First-principles data

formula  system  functional  remark  ΔG(lower → upper point) at T = 25 °C using the barrier-determining pair from ωB97M-V [kJ/mol]
aqueous oxidation of the Si-P bond of SiH2(OH)-PH2 (a cluster model of phosphorus-doped silicon) by H2O2  3 more waters included explicitly, 1 mol dm⁻³ etchant, oxidation proceeds stepwise  B3LYP-D4/C-PCM  this method missed its lab check; leaves out a competing branch in which the oxidant splits  85.0